DFT results

ferroelectric orthorhombic HfO2, W on the Hf site, charge -1, spin 3/2, about C1 symmetry, nucleus: O with 2 Hf at 2.01 to 2.11 Å and 1 W at 2.07 Å, 2.07 Å from the atom with the most spin by r2SCAN on HSE06 geometries (remark: the electron may be partly the host's own; the sign means little, as η is near 1) → ¹⁷O quadrupolar coupling constant CQ -2.31 MHz
rock-salt MgO, vacancy on the O sublattice next to Ti on the Mg site, charge -1, spin 3/2, about C4v symmetry, nucleus: O with 6 Mg at 2.06 to 2.15 Å, 3.57 Å from the atom with the most spin, mean of 4 alike by r2SCAN on HSE06 geometries → ¹⁷O quadrupolar coupling constant CQ 0.24 MHz, Voronoi spin population of the atom 0.022 electrons
HfZrO4 (Pc), W on Hf's site next to a vacancy of O, polar orthorhombic phase, Hf and Zr in alternate (001) planes, charge +3, spin 1/2, on the O site with 2 Hf and 2 Zr at a mean 2.19 Å, about C1 symmetry, nucleus: O with 1 W at 1.81 Å, 1 Hf at 2.38 Å and 1 Zr at 2.40 Å, 1.81 Å from the atom with the most spin by PBEsol on HSE06 geometries (remark: the sign means little, as η is near 1) → ¹⁷O quadrupolar coupling constant CQ -0.98 MHz
α-Al2O3 (R-3c), C on O's site next to La on Al's site, charge +1, spin 1/2, about C1 symmetry, nucleus: O with 3 Al at 1.82 to 2.14 Å, 2.35 Å from the atom with the most spin by r2SCAN on HSE06 geometries (remark: this charge is never the stable one) → ¹⁷O quadrupolar coupling constant CQ 2.38 MHz, Voronoi spin population of the atom 0.128 electrons
alpha-quartz SiO2, N on the O site next to Hf on the Si site, charge +2, spin 1/2, about C1 symmetry, nucleus: O with 1 N at 1.32 Å and 1 Si at 1.74 Å, 1.32 Å from the atom with the most spin by r2SCAN on HSE06 geometries → ¹⁷O quadrupolar coupling constant CQ -12.8 MHz, Voronoi spin population of the atom 0.283 electrons